Calculations on Pd₇SeTe₈ (space group P3m1, no. 156) (close pair) with DFT-PBEsol yield a density of states within about 0.4 eV of the Fermi level of 0.526 states/eV per atom and an interaction energy of the pair (negative for attraction) of -0.170 eV.

Calculations on Rh(Ir) (next to 6 Al, 4 Ir, 2 Ru and 2 Ti) in Ti₂Ru₃Ir₃Al₄ (space group Imm2, no. 44) (1 in 6) with DFT-PBEsol yield a density of states within about 0.4 eV of the Fermi level of 0.281 states/eV per atom.

With HSEsol, we obtain for Ti(Hf) (3-fold site) in Hf₄SeS (space group P-6m2, no. 187) (1 in 16) a density of states within about 0.4 eV of the Fermi level of 0.371 states/eV per atom.

With DFT-PBEsol, we obtain for a neutral C vacancy in Sc3C2Sb (space group P63/mmc) (36-atom cell) a density of states within about 0.4 eV of the Fermi level of 0.406 states/eV per atom.

Calculations on Ta(Nb) in Hf₂ZrNbN₄ (space group Pmm2, no. 25) (1 in 4) with DFT-r2SCAN yield a density of states within about 0.4 eV of the Fermi level of 0.316 states/eV per atom.

Calculations on Ir(Co) (site 2 of 3) in Co₃NiSi₂ (space group Pmn2₁, no. 31) (1 in 12) with HISS (remark: doubtful: the cells may be in different spin or electronic states, so their differences needn't come from the stated change) yield a density of states within about 0.4 eV of the Fermi level of 0.198 states/eV per atom, a spin polarisation near the Fermi level of 4.48 %, a net spin moment of the cell of 14.18 μB and a largest spin moment on one atom of 1.692 μB.

Calculations on Al(Hf) (q = 0) in HfAlC₂ (space group P4/mmm, no. 123) (32-atom cell) with DFT-HSE06 yield a density of states within about 0.4 eV of the Fermi level of 0.433 states/eV per atom.

With SG4, we obtain for Cd(Au) (8-fold site) in Y₂Au₃Zn₄Al (space group C222, no. 21) (1 in 9) a density of states within about 0.4 eV of the Fermi level of 0.468 states/eV per atom.

With HISS, we obtain for V(Hf) (q = 0) in Ti₅Hf₂C₂N₅ (space group C2/m, no. 12) (42-atom cell) a density of states within about 0.4 eV of the Fermi level of 0.213 states/eV per atom.

With DFT-HSE06, we obtain for Rh(Co) (11-fold site) in Co₃Zn₂Ge₂ (space group R-3m, no. 166) (1 in 12) a density of states within about 0.4 eV of the Fermi level of 0.378 states/eV per atom.

With DFT-r2SCAN, we obtain for Sc4SSe5 (space group C2/m) (remark: doubtful: the average over energy may be far from the value at the Fermi level itself, and can even change the other way) a density of states within about 0.4 eV of the Fermi level of 0.105 states/eV per atom.

With DFT (LDA), we obtain for Au₂Ag₄InSn₃ (space group Amm2, no. 38) a density of states within about 0.4 eV of the Fermi level of 0.364 states/eV per atom.

Calculations on C(N) in Co₃CdN (space group Pm-3m, no. 221) (1 in 7) with DFT-r2SCAN yield a density of states within about 0.4 eV of the Fermi level of 0.545 states/eV per atom, a spin polarisation near the Fermi level of -61.50 %, a net spin moment of the cell of 28.84 μB and a largest spin moment on one atom of 1.578 μB.

Calculations on a neutral Ta-on-Nb antisite (site 1 of 2) in TaNb2MoS8 (space group Cm) (24-atom cell) with r2SCAN+D3(BJ) yield a density of states within about 0.4 eV of the Fermi level of 0.524 states/eV per atom.

Calculations on Hg(Ag) in Sr₄PtAg (space group P4/mmm, no. 123) (1 in 4) with DFT (LDA) yield a density of states within about 0.4 eV of the Fermi level of 0.581 states/eV per atom.

Calculations on In(Ga) in GaAl₅ (space group P-6m2, no. 187) (1 in 4) with DFT-PBEsol yield a density of states within about 0.4 eV of the Fermi level of 0.392 states/eV per atom.

With DFT-r2SCAN, we obtain for Ca(Y) in YAg₂Si₂ (space group I4/mmm, no. 139) (1 in 5) a density of states within about 0.4 eV of the Fermi level of 0.221 states/eV per atom.

With r2SCAN+D3(BJ), we obtain for AlTaSe4 (space group P2/m) a density of states within about 0.4 eV of the Fermi level of 0.169 states/eV per atom.

With BEEF-vdW, we obtain for a two-dimensional (2D) nanosheet of TaGeTe₄ a density of states within about 0.4 eV of the Fermi level of 0.396 states/eV per atom.

Calculations on Pb2TiNbO6 (space group P4/mmm) with rMS-RPBEl yield a density of states within about 0.4 eV of the Fermi level of 0.280 states/eV per atom.

Calculations on Nb₁₄RuPt (space group Cmmm, no. 65) with DFT-PBEsol yield a density of states within about 0.4 eV of the Fermi level of 0.930 states/eV per atom.

Calculations on V(Ta) (q = 0) (next to 8 Nb and 6 Ta) in Ta₅Nb₄Pd (space group P4/mmm, no. 123) (40-atom cell) with DFT-PBEsol yield a density of states within about 0.4 eV of the Fermi level of 1.098 states/eV per atom.

With DFT-HSE06, we obtain for Ir(Pt) (4-fold site) in Pd₃Pt₂NiGe₃ (space group Pm, no. 6) (1 in 8) a density of states within about 0.4 eV of the Fermi level of 0.215 states/eV per atom.

Calculations on WMo₂Ru₅ (space group Fmm2, no. 42) with LDA (VWN) yield a density of states within about 0.4 eV of the Fermi level of 0.845 states/eV per atom.

With DFT-PBEsol, we obtain for a neutral Co-on-Pt antisite in FeCo3PtNi3 (space group R-3m) (32-atom cell) a density of states within about 0.4 eV of the Fermi level of 1.127 states/eV per atom, a spin polarisation near the Fermi level of -56.16 %, a net spin moment of the cell of 40.49 μB and a largest spin moment on one atom of 2.862 μB.

Calculations on Ga(Si) in Hf₃Ni₄Ge₂Si₂ (space group C2/m, no. 12) (1 in 6) with DFT-PBEsol yield a density of states within about 0.4 eV of the Fermi level of 0.391 states/eV per atom.

With v2-sregTM, we obtain for Pb substituting for Bi in Pd2BiO4 (space group P-1) (1 in 4) a density of states within about 0.4 eV of the Fermi level of 0.151 states/eV per atom.

With r2SCAN+SOC, we obtain for La₂Cu₂O₅ (space group Pbam, no. 55) a density of states within about 0.4 eV of the Fermi level of 0.242 states/eV per atom.

With DFT-r2SCAN, we obtain for Cl(Se) in Rh₃Bi₂Se₂ (space group C2/m, no. 12) (1 in 8) a density of states within about 0.4 eV of the Fermi level of 0.453 states/eV per atom.

Calculations on Ga(Nb) (q = 0) in Nb₂Zn₃Ga (space group R-3m, no. 166) (24-atom cell) with rev-vdW-DF2 yield a density of states within about 0.4 eV of the Fermi level of 0.472 states/eV per atom.

Calculations on vanadium replacing zirconium in rock-salt ZrN (12.5% V) with rSCAN yield a density of states within about 0.4 eV of the Fermi level of 0.279 states/eV per atom, a spin polarisation near the Fermi level of -9.72 %, a net spin moment of the cell of 1.68 μB and a largest spin moment on one atom of 1.989 μB.

With r2SCAN+rVV10, we obtain for V(Nb) (q = 0) in NbMoSe₂Te₂ (space group P-6m2, no. 187) (24-atom cell) a density of states within about 0.4 eV of the Fermi level of 0.495 states/eV per atom.